Cu₂PuSi₂ (I4/mmm) by r2SCAN+SOC → density of states within about 0.4 eV of the Fermi level 0.682 states/eV per atom, largest spin moment on one atom 4.834 μB, largest orbital moment on one atom, in size 1.641 μB
Ti2W3Ni (C2), at 8 GPa by HSE → density of states within about 0.2 eV of the Fermi level 0.520 states/eV per atom